Calculated properties

Formula	Case	Functional	Remark	Result
gas-phase dissociative ionization e⁻ + RuCpMe(CO) → RuCpMe⁺ + CO + 2 e⁻	-	B2GP-PLYP-D3(BJ)//ωB97X-D3(BJ)	not checked against measurements	minimum energy thermochemically required for the reaction at 0 K 9.06 eV
amorphous In2O3 (a-In2O3)	In atom (neighbours O at 2.09, 2.13, 2.21, 2.22 and 2.40 Å; H at 2.00 Å; nearest metal In at 3.35 Å; 2.0 Å from the defect) at interstitial H (charge -1; as H on metal; nearest metals In at 2.0 Å, In at 2.0 Å, In at 2.6 Å, In at 2.8 Å and In at 3.4 Å)	r2SCAN ΔSCF	not checked against measurements; a learned potential made the glass; usually not the lowest form at this charge; without the cell's charged background, about 0.2 eV higher per unit of positive charge	In 3d core-level shift (CLS) from the mean In binding energy in the pristine film -0.28 eV